w-ZnS:Ca with Ca at 33.3% of cation sites (0 GPa, Zn32Ca16S48 quasirandom supercell, single configuration) was studied in r2SCAN+rVV10, where its Zn effective coordination number equals 3.9, its average bond distance of Zn to its bonded neighbors equals 2.350 Å, its Ca effective coordination number equals 4.4, its average bond distance of Ca to its bonded neighbors equals 2.711 Å, its S effective coordination number equals 3.6 and its average bond distance of S to its bonded neighbors equals 2.412 Å.